Fe2Ir4GaAl in P4/mmm by LDA => lowest q = 0 optical phonon frequency ν_opt (minus sign if imaginary) 85.62 cm⁻¹
CO2 (carbon dioxide) in P42/mnm, at 2 GPa by LDA => lowest q = 0 optical phonon frequency ν_opt (minus sign if imaginary) 146.7 cm⁻¹
CoInSn in F-43m by PBEsol => lowest q = 0 optical phonon frequency ν_opt (minus sign if imaginary) 148.9 cm⁻¹
Ti8NiCd3 in P4/mmm by PET-OMat-S (machine-learned potential) => lowest q = 0 optical phonon frequency ν_opt (minus sign if imaginary) 42.38 cm⁻¹